Simulation summary

crystal; space group; system; functional; remark; result
PtIn5; I4/mcm; -; rev-vdW-DF2; -; DOS within ~0.4 eV of E_F 0.288 states/eV per atom
MgMoRh2; P4/mmm; Ca incorporated on the Mg sublattice, substitution level 1/8; HSE06; -; DOS within ~0.4 eV of E_F 0.530 states/eV per atom
Co3Ru3W2; P-6m2; neutral W-on-Co antisite, 24-atom host supercell, chemical potentials taken from the elemental phases; PBEsol; -; formation enthalpy 0.9 eV
Ti2TaAlC2; P-3m1; N substituting for C (next to 3 Ta and 3 Ti), 1 in 16; r²SCAN; -; DOS within ~0.4 eV of E_F 0.324 states/eV per atom
HfIn2O5; Cmcm; (001) surface plane, slab thickness = 5.4 Å; GW (G₀W₀@PBEsol); -; calculated minimum direct band gap 3.463 eV
As2BaCa; P-6m2; (11-20) surface plane, slab thickness = 7.1 Å; LDA; doubtful; work function φ 2.9 eV
BaSr2TiAl2O9; P-3m1; -; OFR2; doubtful: it includes the strain energy of another functional's geometry; E_form -2.9 eV per atom
OSiTi3; Cmcm; F incorporated on the O sublattice, substitution level 1/6; PBEsol; -; substitution energy E_sub 2.4 eV
CaCuW2O8; P-1; -; r2SCANh; doubtful; calculated largest spacing between adjacent energy levels near the Fermi level 2.405 eV
HoFe3C2; P6/mmm; -; PBEsol; -; total magnetic moment per atom 0.9 μB/atom
AgIr2LiO6; R3; neutral Ir vacancy (site 1 of 2), periodic cell with 40 atoms; PBEsol; -; DOS within ~0.4 eV of E_F 0.604 states/eV per atom
FeScSi; P4/nmm; -; r²SCAN; -; DOS within ~0.4 eV of E_F 0.685 states/eV per atom
Cl6Rb2Tc; Fm-3m; S incorporated on the Cl sublattice, substitution level 1/24; r2SCAN+SOC; -; DOS within ~0.4 eV of E_F 0.739 states/eV per atom
BeBr4Cu2; I-42m; Te incorporated on the Br sublattice, substitution level 1/20; PBEsol; -; substitution energy E_sub 1.9 eV
MgNa2Se4Zr; P2/m; neutral Se vacancy (next to 2 Mg, 3 Na and 1 Zr), 32-atom host supercell, chemical potentials taken from the elemental phases; r²SCAN; -; formation enthalpy 3.4 eV
AlCo2Cu2; I4/mmm; (101) surface plane, slab thickness = 8.2 Å; PBEsol; -; work function φ 4.4 eV